InGaZnO4 (amorphous, surface OH: 6.9 nm⁻²), band of the O-H stretch of weakly hydrogen-bonded OH bonded to Ga (one mode per cell) at the reacting site before the step O-H* + O-SiH2(NHtBu)* → (O)2SiH2* + tBuNH2 (earlier: SiH2(NHtBu)2 binds at O-H and loses NHtBu as tBuNH2), cell area 1.2 nm²; GGA-PBEsol (remark: not checked against measurements; one small patch, and a learned potential made the glass; rough, from few k-points); infrared intensity (per cell, summed over both in-plane directions): 160 km/mol
free-standing (010) slab of polar orthorhombic (Pca21) Hf0.5Zr0.5O2 with 6 cation layers, polar axis c, Hf and Zr in alternate planes, 2×1 cell, bare, doped with 2 N for O and 1 O vacancy per 53 Å² cell, dopants in the second cation layer; PBEsol on r2SCAN+rVV10 geometries (remark: the same calculation in r2SCAN+rVV10 missed its lab check; the doped film is only metastable with the dopants in the middle; includes a rearrangement of a face with the dopants in the middle); segregation energy from the film's middle (negative if favorable): -0.109 eV per N
ZnTe (space group F-43m), Sb on Zn's site, charge +1, no free-carrier scattering; r2SCAN + T-matrix and Boltzmann transport (remark: this method missed its lab check on dopants that give free carriers; the defect's scattering is probably a little low); threshold defect concentration (lowering the lattice thermal conductivity at 300 K by 10%): 1.2e+18 cm⁻³; threshold defect concentration (lowering the lattice thermal conductivity at 300 K by 50%): 4.9e+19 cm⁻³
an extra Mo atom in amorphous MgAl2O4, charge +2, Fermi level at mid-gap, mean over cells' lowest sites; PBEsol on r2SCAN geometries (remark: not checked against measurements; a learned potential made the glass); solution energy (against bulk Mo): 3.75 eV; solution energy (against a free Mo atom): -3.37 eV
amorphous In2O3 (a-In2O3), O atom (bonded to 4 In; 3.41 Å from the defect) at an O vacancy (charge +2; the missing O was bonded to 3 In; nearest metals In at 2.2 Å, In at 2.4 Å, In at 2.6 Å, In at 3.0 Å and In at 3.4 Å); r²SCAN (remark: such values missed their lab check; a learned potential made the glass); quadrupole coupling C_Q of ¹⁷O: -2.50 MHz; field-gradient asymmetry η: 0.80
amorphous 3:2:1 indium-gallium-zinc oxide, In atom (bonded to 5 O; 3.66 Å from the defect) at interstitial H (charge -1; as a hydroxyl; nearest metals Ga at 2.6 Å, In at 2.7 Å, In at 2.8 Å, In at 3.0 Å and In at 3.4 Å); r²SCAN (remark: such values missed their lab check, which had only other elements; a learned potential made the glass; it may ionize in a larger cell; metals trap two of the electrons, and in HSE06 such forms are almost never as stable as charge +1); quadrupole coupling C_Q of ¹¹⁵In: -296 MHz; field-gradient asymmetry η: 0.26
one C atom on free-standing graphene with a divacancy whose 4 rim atoms are replaced by N and O in turn; r2SCAN+rVV10 (remark: barely checked against measurements; a lower state that displaces an atom of the sheet isn't counted); binding energy (at its deepest site, against the free atom, positive if bound): 3.11 eV; energy relative to an adatom on the pristine sheet (at its deepest site): -2.10 eV
bare Ir(111) substrate, ordered monolayer of the thiol C11H22S (R-SH → RS* + ½ H2, R = undec-10-enyl); rev-vdW-DF2 (remark: not checked against measurements; a thicker slab probably binds a little more strongly; a small difference, which magnifies errors); reaction energy per added molecule (on going from 3.93 to 4.49 per nm², negative if favourable): -2.3 eV; reaction energy per added molecule (on going from 4.49 to 5.24 per nm², negative if favourable): -1.2 eV
grain-boundary diffusion of O in the bcc W Σ13 (431)[-111] symmetric tilt boundary; GGA-PBEsol (remark: the same calculation in r2SCAN missed its lab check); segregation energy from its most stable site in bulk W (negative if bound): -2.90 eV
SiH2CH3 on CoSi(100) (Co/Si termination) precovered by N,N′-dimethylacetamidinate at 3.2 per nm², 1.56 nm² cell, Me-amd: N,N'-dimethylacetamidinate; rev-vdW-DF2 (remark: this method missed its lab check on clean surfaces; the layer has a lower arrangement that the search missed); formation energy (against CH4(g), SiH4(g) and H2(g)): -0.08 eV
AlP (F-43m) with Be on 6.25% of the Al sites (1.5×10²¹ cm⁻³), periodic array of neutral dopants, at the undoped r2SCAN lattice, no spin-orbit coupling; TASK on r2SCAN geometries (remark: the same calculation in HSE06 missed its lab check); calculated change in the band gap on doping (between the host-like band edges): -0.020 eV
Cl2 adsorbate on the clean (110) face of rutile-structured SnO2, coverage 0.78 per nm², reacted: split into Cl (on O) and Cl (on Sn), 1 Cl-Cl bond opened; r2SCAN+rVV10 (remark: not checked against measurements; depends on the slab's thickness; other products may be lower); reactive adsorption energy from the gas (negative if exothermic): -1.44 eV
isolated slab with 8 metal-atom layers built from bulk P42/nmc HfO2 in the (101) orientation, H2O adsorbed on both surfaces at 4 per 45 Å² each, indexed to lattice parameters 3.6, 3.6 and 5.2 Å; r2SCAN+rVV10 (remark: not checked against measurements; it may have no barrier to the lower form; only metastable); mean bond length in cation layer 1 (counted from the surface, mean of both faces): 2.117 Å; mean bond length in cation layer 2 (counted from the surface, mean of both faces): 2.140 Å; mean bond length in cation layer 3 (counted from the surface, mean of both faces): 2.141 Å; mean bond length in cation layer 4 (counted from the surface, mean of both faces): 2.142 Å
Mo/N-terminated β-Mo2N(001) with adsorbed Mo(NH3)I3; optB88-vdW//rev-vdW-DF2 (remark: the same calculation in rev-vdW-DF2 missed its lab check; close to its periodic image, so may depend on the cell's size; some starts fell apart, so it may be short-lived); formation energy (against Mo(s), HI(g), NH3(g) and H2(g)): -6.13 eV
Br_Se in free-standing monolayer InSe; dielectric-dependent range-separated hybrid r2SCAN (remark: such values missed their lab check); transition level above valence band (+1/-1): 2.40 eV; transition level below conduction band (+1/-1): 0.78 eV; transition level relative to the vacuum level (+1/-1): -4.55 eV
4H-silicon carbide (space group P63mc), scandium dopant on a silicon site adjacent to the fluorine interstitial, 4H polytype, charge +1, spin 1/2, on the quasi-cubic site of Si, about Cs symmetry, nucleus: C with 3 Si at 1.86 to 1.88 Å and 1 Sc at 2.17 Å, with the most spin; DD-PBE0 on HSE06 geometries; isotropic ¹³C hyperfine coupling a: 55.6 MHz; axial ¹³C hyperfine coupling b (A∥ = a + 2b): 52.0 MHz; net spin on the atom (in its Voronoi cell): 0.539 electrons
pristine InP(110), reaction SiH4(g) → SiH3* + H* (dissociative adsorption; SiH3 goes to the P atom and H to the In atom) at two top atoms that face each other across a trough (bare In and bare P), 1.47 nm² supercell; r2SCAN+rVV10; length of the new Si-P bond in the product: 2.25 Å; length of the new H-In bond in the product: 1.74 Å
polar orthorhombic Hf0.75Zr0.25O2 (space group 29) with cation-site Gd at 6.25% and compensating O vacancies on 1.56% of the O sublattice, σ = 0, Hf23Zr7Gd2O63 SQS (one configuration), monodomain, direction 1 = longest axis, direction 3 = +P defined from the fluorite structure; LDA (remark: not checked against measurements); elastic constant C44: 88 GPa; elastic constant C55: 87 GPa; elastic constant C66: 123 GPa
H2O2 on the fluorinated (111) surface of bixbyite Y2O3 carrying 3.1 bridging F atoms per nm², coverage 0.52 per nm², reacted: split into O2H (on Y) and H (on O), 1 O-H bond opened; r2SCAN+rVV10 (remark: not checked against measurements; other products may be lower); reactive adsorption energy from the gas (negative if exothermic): -2.30 eV
low-cristobalite SiO2(101) with 4.9 Si–CH3 per square nanometre, etch step (*O)3Si(CH3) + HF(g) + HF(g) → (*O)3SiF + CH4(g) + HF(g) (HF replacing CH3, with a second HF as the proton's relay), 1.63 nm² surface cell; HSE06-D3(BJ)//r2SCAN+rVV10 with a CCSD(T) cluster correction (remark: not checked against measurements); co-adsorption energy of both molecules before reaction (negative if bound): -0.76 eV; reaction energy (from the separated reactants to the separated products): -1.62 eV; reaction energy (from the separated reactants to the adsorbed products, before desorption): -1.98 eV; desorption energy of both gaseous products: 0.36 eV
gas-phase reaction MoOCl4 + SiH3OSiOSiH3 → MoO(SiCl(OSiH3)2)Cl3, second reactant: a molecular model of a twofold Si, which is a silylene; surface modeled: silica; transition-state theory with Eckart tunneling on PBE0-D3(BJ)//ωB97X-D3(BJ) (remark: not checked against measurements; overstated, as the saddle lies below the reactants); log10 of the rate constant in cm³ molecule⁻¹ s⁻¹ (100 °C, high-pressure limit): -9.6; log10 of the rate constant in cm³ molecule⁻¹ s⁻¹ (200 °C, high-pressure limit): -9.6; log10 of the rate constant in cm³ molecule⁻¹ s⁻¹ (300 °C, high-pressure limit): -9.7; log10 of the rate constant in cm³ molecule⁻¹ s⁻¹ (400 °C, high-pressure limit): -10.2
H2F3⁻-mediated Si–N bond breaking in the Si(NH2)(OH)2-N(SiH3)2 cluster model of silicon nitride in water, microsolvated by 3 extra waters, 1 mol/L etchant, associative route; ωB97M-V/C-PCM//B3LYP-D4 (remark: this method missed its lab check); Gibbs energy of the third intermediate relative to the separated reactants (adduct, 25 °C): -19.1 kJ/mol; Gibbs energy of the product complex relative to the separated reactants (25 °C): -62.0 kJ/mol
bare Ru(0001) substrate, ordered monolayer of the thiol C6HF5S (R-SH → RS* + ½ H2, R = pentafluorophenyl), 1-molecule cell, 2.65 molecules/nm²; rev-vdW-DF2 (remark: this kind of calculation missed its lab check; such changes were mostly too negative; a ring has leant over, and binds through its carbons); change in work function on coating: 0.29 eV
interstitial O near the interface of amorphous HfO2 on amorphous InGaZnO4, 0.8 Å into the amorphous HfO2 from interface 2, bonded to 1 Hf + 1 In + 1 O at charge 0, bonded to 3 Hf + 1 In at charge -2; HSE (remark: one site in one model); net spin moment (charge state -1): 1 μB; length of the O atom's shortest bond, to In (charge state -1): 2.107 Å; intrinsic atomic orbital (IAO) charge of the O atom (charge state -1): -0.61 e; largest Hirshfeld spin of one atom, on O (charge state -1): 0.48 μB
Ga solute atom at the Σ9 (221) symmetric tilt grain boundary about the [1-10] axis in body-centred cubic Mo, 0.89 nm² per solute atom; r²SCAN (remark: not checked against measurements); free-surface segregation energy from a substitutional site in bulk Mo (negative if bound) (solute at its most stable site on either fracture surface): -1.63 eV
wurtzite ZnO (space group P63mc), Si on Zn's site next to a vacancy of Zn, charge 0, C1 symmetry, local vibrational mode: the 5th highest of 5 found about its light atoms, mostly of atoms other than the defect's Si, in a phonon gap; r²SCAN (remark: further local modes may be missing); share of the mode's kinetic energy (on an O 1.62 Å from the defect's Si): 0.26; share of the mode's kinetic energy (on an O 1.67 Å from the defect's Si, the higher in share of 2 such): 0.22; share of the mode's kinetic energy (on an O 1.67 Å from the defect's Si, the lower in share of 2 such): 0.17; share of the mode's kinetic energy (on the defect's Si): 0.07; share of the mode's kinetic energy (on a nearby Zn, the higher in share of 2 such): 0.07; share of the mode's kinetic energy (on a nearby Zn, the lower in share of 2 such): 0.07
NH2/NH-terminated β-Si3N4(0001) (6.0 and 6.0 nm⁻², respectively), reaction N-SiMe(NMe2)2* + NH3 → N-SiMe(NH2)(NMe2)* + HNMe2 (co-reactant's ligand exchange; following N-H* + SiMe(NMe2)3 → N-SiMe(NMe2)2* + HNMe2; the grafted Si is bonded to one NH of the surface), 1.50 nm² supercell; r2SCAN+rVV10; zero-point correction to the activation barrier (from the adsorbed state): -0.06 eV; zero-point correction to the transition-state energy (relative to the separated reactants): 0.00 eV; zero-point correction to the adsorption energy before reaction: 0.06 eV; zero-point correction to the reaction energy (from the separated reactants to the separated products): 0.11 eV
reaction SiH2I2* → SiH2I* + I* on Si-terminated PtSi(011) (axes b < a < c) precovered with 6.3 I per nm², surface cell area 1.58 nm²; optB88-vdW//rev-vdW-DF2 (remark: the same calculation in rev-vdW-DF2 missed its lab check on clean surfaces' barriers; the barrier may be too high, as the path starts above the reactants' lowest state; the layer rearranges into a higher form than its reference, and a lower one may exist); energy of the transition state relative to the gas-phase reactant: 1.22 eV
an extra Hf atom in amorphous Ru70Ta30, relaxed from the largest voids, mean over sites; r²SCAN (remark: a learned potential made the glass); Bader charge of Hf (at the easiest hop's saddle): 1.41 e; Bader volume of Hf (at the easiest hop's saddle): 12.7 Å³; magnetic moment of Hf (at the easiest hop's saddle): 0 μB; distance from Hf to its nearest atom (at the easiest hop's saddle): 2.53 Å
amorphous 1:4:1 indium-gallium-zinc oxide, O atom (bonded to 1 In and 2 Ga; 3.71 Å from the defect) at interstitial H (charge +1; as a hydroxyl; nearest metals Ga at 2.4 Å, Ga at 2.4 Å, Zn at 2.4 Å, Ga at 2.8 Å and Zn at 3.1 Å); LAK on r2SCAN geometries (remark: such values missed their lab check; a learned potential made the glass); quadrupole coupling C_Q of ¹⁷O: 5.31 MHz
amorphous InZnO_x (In/Zn = 1/1), O atom (bonded to 1 In and 3 Zn; to 2 In and 2 Zn without the defect; 1.99 Å from the defect) at an O vacancy holding one H (charge -1; as H on metal; the missing O was bonded to 1 In and 2 Zn; nearest metals Zn at 1.7 Å, Zn at 1.9 Å, In at 2.1 Å, Zn at 3.3 Å and Zn at 3.5 Å); r²SCAN (remark: not checked against measurements; a learned potential made the glass; it may ionize in a larger cell; metals trap two of the electrons, and in HSE06 such forms are almost never as stable as charge +1; without the cell's charged background, about 0.2 eV higher per unit of positive charge; with the core hole its sign may differ); initial-state O 1s binding-energy shift (relative to its element's mean in the defect-free film): -0.01 eV; initial-state O 1s binding-energy shift (relative to the same atom without the defect): -0.07 eV
encounter complex in the gas-phase protolytic reaction of W(OH)Br4 with H2O yielding W(OH)2Br3 and HBr, multiplicity = 2; ωB97X-D3(BJ); W-Br distance (bond that the reaction breaks): 2.47 Å; W-Br Mayer bond order (bond that the reaction breaks): 1.02; H-O distance (bond that the reaction breaks): 0.97 Å; H-O Mayer bond order (bond that the reaction breaks): 0.93; W-O distance (bond that the reaction forms): 2.25 Å; W-O Mayer bond order (bond that the reaction forms): 0.43